First-principles data

DFT-r2SCAN predicts that Yb4Rh7P6 (Im-3m) (remark: the magnetic order is undecided) has a total magnetic moment per atom of 0.1 μ_B/atom.